Computed values

TiTaZnC (space group R3m); PBEsol; heat of formation: -0.5 eV/atom
4H-Ge, substitutional chlorine impurity (Cl_Ge) (site 2 of 2), 1 of 72 replaced; HSE06 (remark: doubtful); calculated largest spacing between adjacent energy levels near the Fermi level: 0.543 eV; calculated energy gap between occupied and unoccupied states: 0.000 eV
Au3Ag4 (space group Immm), (010) surface, 10.2 Å film; HSE06; electronic density of states near the Fermi level (within about 0.2 eV): 0.236 states/eV per atom
VHfNbC3 (space group P3m1); PBEsol; electronic density of states near the Fermi level (within about 0.4 eV): 0.339 states/eV per atom